First-principles data

[r2SCAN molecular dynamics] monoclinic HfO2(-111), starting from the bare surface, with 2 F put in place of O at 5.3 per nm², recoil ejection of HfF4 from the surface, HfF4 (bridging ligands included) given a 15.76 eV kick normal to and out of the surface, 3 Hf-O, 1 Hf-F and 4 F-Hf bonds to the surface, Hf lying 1.86 Å below the top atom, 1.31 nm² lateral cell, 0 K, one MD run, desorbing fragment = kicked atoms with retained ligands, minus any that broke loose (remark: may be off, as the trajectory didn't conserve energy well): maximum restoring force on the departing fragment = 6.97 eV/Å, upward displacement of the departing fragment at the peak retarding force = 0.77 angstrom
[r2SCAN molecular dynamics] H-terminated Si(100)-(2×1) (initially one H per dimer atom) with 3.4 H atoms per nm² replaced by I, recoil ejection of SiI from the surface, kick along the outward normal to the group SiI as a whole, which has 3 Si-Si bonds to the surface and whose Si lies 2.27 Å below the highest atom, 1.18 nm² cell at 0 K, one trajectory after a recoil of 31.27 eV, the departing fragment being the kicked atoms with any ligands that hung on them, less any that have broken away: maximum restoring force on the departing fragment = 4.56 eV/Å, upward displacement of the departing fragment at the peak retarding force = 1.23 angstrom